First-principles data

In6Te2Se7 [Cm]
functional: DFT-HSE06
calculated smallest valence-to-conduction band separation at the same k-point: 1.47 eV

pyrochlore Sm2Zr2O7
functional: DFT-r2SCAN
remark: 4f moments left out
magnetic moment: 0.00 μB per atom